tetragonal Cu4Pt (I4/m) by PET-OMAD-S (machine-learned potential) -> Voigt–Reuss–Hill shear modulus 46.54 GPa, polycrystalline Young's modulus (Hill) 128.2 GPa, single-crystal elastic constant C11 225.9 GPa, single-crystal elastic constant C12 144.0 GPa, single-crystal elastic constant C13 156.2 GPa, single-crystal elastic constant C33 205.3 GPa
Ni2ZrMg, (010) slab, about 10 Å thick (on the ordered crystal's own axes), with Cd for the outermost Mg by HSE06 hybrid DFT -> density of states within about 0.2 eV of the Fermi energy 0.553 states/eV per atom
tetragonal Ga2Co2Sr (I4/mmm), neutral Co_Ga center, 25-atom cell by r2SCAN meta-GGA -> average displacement of first-nearest-neighbor atoms away from the defect site -0.385 Å, largest displacement of a host atom 0.394 Å
tetragonal Al4InP5 (I-4) by DFT (PBEsol) -> calculated largest gap near EF 1.544 eV, calculated highest occupied to lowest unoccupied eigenvalue gap 1.544 eV